Computed values

Ti5Si2As2 (Cmce) by r2SCAN => shear elastic modulus 70 GPa, Young's modulus 181 GPa
Sc4Os3In (Cmmm) by r2SCAN => shear elastic modulus 68 GPa, Young's modulus 176 GPa
Co10Ge3Si7 (P21) by r2SCAN => shear elastic modulus 116 GPa, Young's modulus 296 GPa
BaCu2O4 (P4/mnc) by r2SCAN => shear elastic modulus 26 GPa, Young's modulus 68 GPa
CsAgZn12Al2 (P321) by r2SCAN+rVV10 => shear elastic modulus 21 GPa, Young's modulus 56 GPa
Mn9Pt2B8 (Immm) by r2SCAN => shear elastic modulus 143 GPa, Young's modulus 350 GPa
TiSi2O6 (Pbca) by r2SCAN => shear elastic modulus 73 GPa, Young's modulus 183 GPa
γ-TiCu (P4/nmm) by r2SCAN => shear elastic modulus 67 GPa, Young's modulus 174 GPa; vs observed: TiCu (amorphous): Young's modulus = 96.7 GPa (293 K)
Mg5Tc2N8 (Pm) by r2SCAN => shear elastic modulus 45 GPa, Young's modulus 118 GPa
Sn7Nb4O24 (P2/m) by r2SCAN => shear elastic modulus 85 GPa, Young's modulus 219 GPa
Ca4IrO6 (R-3c) by r2SCAN => shear elastic modulus 47 GPa, Young's modulus 125 GPa
ordered Mg0.4Cd0.2Zn0.4Te (I-4m2) by r2SCAN+rVV10 => shear elastic modulus 17 GPa, Young's modulus 44 GPa
PrClF2 (P21/m) by r2SCAN => shear elastic modulus 25 GPa, Young's modulus 63 GPa
Cs11Sb3O13 (P1) by r2SCAN => shear elastic modulus 7 GPa, Young's modulus 18 GPa
BaLu2Te4 (Pnma) by r2SCAN => shear elastic modulus 25 GPa, Young's modulus 62 GPa
Ni7PtGa16S32 (C2/m) by r2SCAN+U+rVV10 => shear elastic modulus 26 GPa, Young's modulus 65 GPa
Sc3ZrSi3Bi (Cmcm) by r2SCAN+rVV10 => shear elastic modulus 52 GPa, Young's modulus 131 GPa
Tl2W2O7 (P21/c) by r2SCAN+U+rVV10 => shear elastic modulus 31 GPa, Young's modulus 81 GPa
NiCr2O7 (Cmcm) by r2SCAN+U+rVV10 => shear elastic modulus 17 GPa, Young's modulus 40 GPa
ordered W0.75Mo0.25C (P63/mmc) by r2SCAN => shear elastic modulus 204 GPa, Young's modulus 521 GPa
HgSO4 (Pmn21) by r2SCAN+rVV10 => shear elastic modulus 22 GPa, Young's modulus 61 GPa
Ra2GeO4 (C2/m) by r2SCAN => shear elastic modulus 25 GPa, Young's modulus 66 GPa
Fe9O14 (P21/c) by r2SCAN+U => shear elastic modulus 87 GPa, Young's modulus 228 GPa
ScTi2GeN2 (R-3m) by r2SCAN => shear elastic modulus 123 GPa, Young's modulus 304 GPa
Ca3Zn4 (Immm) by r2SCAN => shear elastic modulus 13 GPa, Young's modulus 36 GPa
ZnInSbTe (Pmn21) by r2SCAN+rVV10 => shear elastic modulus 23 GPa, Young's modulus 59 GPa
CaPdF4 (I4/mcm) by r2SCAN => shear elastic modulus 35 GPa, Young's modulus 92 GPa
CaMgTe2 (I-42d) by r2SCAN+rVV10 => shear elastic modulus 6 GPa, Young's modulus 16 GPa
Cs2GeCl4 (C2/m) by r2SCAN+rVV10 => shear elastic modulus 6 GPa, Young's modulus 15 GPa
Cu2ZnSiSe4 (I-42m) by r2SCAN => shear elastic modulus 31 GPa, Young's modulus 82 GPa
Hf2Ta4C5 (P3112) by r2SCAN => shear elastic modulus 178 GPa, Young's modulus 434 GPa
KBaZrSbO6 (P4/nmm) by r2SCAN => shear elastic modulus 105 GPa, Young's modulus 261 GPa